[vdW-DF] rock-salt TiC (space group Fm-3m), (110) surface, 6.1 Å film: density of electronic states g(E) within roughly 0.2 eV on either side of the Fermi level = 0.209 states/eV per atom
[BLYP] FeB-type TiSi (space group Pnma), (0 0 1) surface plane, 5.0 Å film: density of electronic states g(E) within roughly 0.2 eV on either side of the Fermi level = 1.234 states/eV per atom
[rev-vdW-DF2] CaSiTe3 (space group R3m), sheet, 2 layers: density of electronic states g(E) within roughly 0.2 eV on either side of the Fermi level = 0.684 states/eV per atom
[PBE+D3(BJ)] WTe2 (space group Pmn21), sheet, 2 layers: density of electronic states g(E) within roughly 0.2 eV on either side of the Fermi level = 0.193 states/eV per atom
[vdW-DF] hexagonal Laves phase YOs₂, (101̄0) surface plane, 13.6 Å film: density of electronic states g(E) within roughly 0.2 eV on either side of the Fermi level = 1.149 states/eV per atom
[PW91] HfTiN (space group Pmn2₁), (1 0 0) surface plane, 4.7 Å film: density of electronic states g(E) within roughly 0.2 eV on either side of the Fermi level = 1.020 states/eV per atom
[PBEsol] Cu₃Al (space group P2₁/m), (0 1 0) surface plane, 6.7 Å film (remark: doubtful): density of electronic states g(E) within roughly 0.2 eV on either side of the Fermi level = 0.332 states/eV per atom
[PBEsol] Ba₂TiNbS₆ (space group P3̄m1), (101̄0) surface plane, 5.8 Å film: density of electronic states g(E) within roughly 0.2 eV on either side of the Fermi level = 0.102 states/eV per atom
[PBE+rVV10L] Ti₂C (space group R3̄m), (112̄0) surface plane, 7.6 Å film: density of electronic states g(E) within roughly 0.2 eV on either side of the Fermi level = 1.037 states/eV per atom
[vdW-DF-cx] Ni3Al4 (space group C2/m), (001) surface, 9.1 Å film: density of electronic states g(E) within roughly 0.2 eV on either side of the Fermi level = 0.531 states/eV per atom
[PBE] Hf₃Sb (space group P6₃/mmc), (0001) surface plane, 10.3 Å film: density of electronic states g(E) within roughly 0.2 eV on either side of the Fermi level = 0.750 states/eV per atom
[PBE+D3(BJ)] Sn₄C₃Ge (space group R3m), (112̄0) surface plane, 9.4 Å film (remark: doubtful): density of electronic states g(E) within roughly 0.2 eV on either side of the Fermi level = 0.178 states/eV per atom
[PBE] MnTe2 (space group Pa-3), (001) surface, 6.7 Å film (remark: doubtful): density of electronic states g(E) within roughly 0.2 eV on either side of the Fermi level = 0.646 states/eV per atom, spin polarisation of the electronic states near the Fermi level = 6.19 %
[r2SCAN] B2 NiAl (space group Pm3̄m): density of electronic states g(E) within roughly 0.2 eV on either side of the Fermi level = 0.413 states/eV per atom, average v_F = 7.422 10⁵ m/s
[PBEsol] rutile WO2 (space group P42/mnm), (100) surface, 10.0 Å film: density of electronic states g(E) within roughly 0.2 eV on either side of the Fermi level = 0.338 states/eV per atom
[PBE] HfZrN2 (space group P4/mmm): density of electronic states g(E) within roughly 0.2 eV on either side of the Fermi level = 0.312 states/eV per atom, average v_F = 10.16 10⁵ m/s